Al5Mn2 [P4/mbm], (100) surface plane, t_film = 13.2 Å
functional: PET-OMat-S (machine-learned potential)
γ_surf: 1.59 J/m²

CoNiSi2 [Pmc2_1], (110) surface plane, t_film = 8.2 Å
functional: DFT-PBE
remark: doubtful: it includes the strain energy of another functional's geometry
γ_surf: 1.78 J/m²

AgCuS [Cmcm], (010) surface plane, t_film = 13.4 Å
functional: vdW-DF-cx
remark: doubtful: it includes the strain energy of another functional's geometry
γ_surf: 0.67 J/m²

AsCd2Cl [P3m1], (11-20) surface plane, t_film = 6.7 Å
functional: MACE-MPA-0+D3(BJ) (machine-learned potential)
γ_surf: 0.29 J/m²

MoN2Zr [P-6m2], (11-20) surface plane, t_film = 6.0 Å
functional: DFT-PBE
γ_surf: 1.57 J/m²

O4SiSn [Cmmm], (010) surface plane, t_film = 16.1 Å
functional: PW91
remark: doubtful: it includes the strain energy of another functional's geometry
γ_surf: 1.17 J/m²

AgAl5 [C2/m], (100) surface plane, t_film = 7.0 Å
functional: EAM (force field)
γ_surf: 0.98 J/m²

IrCo [R-3m], (11-20) surface, 7.8 Å film
functional: MACE-MPA-0 (machine-learned potential)
γ_surf: 2.53 J/m²